DFT results

Q: What does MACE-MPA-0 (machine-learned potential) give for LaNi2Al3 [P6/mmm, no. 191]?
A: The energy of formation is -0.59 eV/atom.

Q: What does r²SCAN give for MnAlH6 [R-3] (remark: doubtful: it relaxed to a cell whose proportions differ from the given one's by over 8%)?
A: The energy of formation is 0.08 eV/atom.

Task: estimate the BEEF-vdW result for GeScSbSe [P3m1].
Answer: energy of formation -0.61 eV/atom

Task: estimate the PBEsol result for Co3PtN [Pm-3m, no. 221].
Answer: energy of formation -0.08 eV/atom

Q: What does r²SCAN+SOC give for TaNb7Pt4 [I4mm, no. 107]?
A: The energy of formation is -0.42 eV/atom.

Q: What does PBEsol give for WVSiN [Pmm2]?
A: The energy of formation is -0.41 eV/atom.

Task: estimate the PET-OMat-S+D3(BJ) (machine-learned potential) result for CsCdP [P4/nmm, no. 129].
Answer: energy of formation -0.35 eV/atom

Task: estimate the SG4 result for B5N3PAs [Imm2, no. 44].
Answer: energy of formation -0.34 eV/atom

Q: What does r²SCAN give for Ga3InNAs3 [Amm2, no. 38]?
A: The energy of formation is -0.13 eV/atom.

Task: estimate the PBEsol result for Pb4Cd2Se3S3 [C2, no. 5] (remark: doubtful: it relaxed to a cell whose proportions differ from the given one's by over 8%).
Answer: energy of formation -0.52 eV/atom

Q: What does r²SCAN give for CaZrRhAl [F-43m]?
A: The energy of formation is -0.43 eV/atom.

Q: What does PET-OMAD-S (machine-learned potential) give for GaAlNSb [Pmc2_1, no. 26]?
A: The energy of formation is -0.27 eV/atom.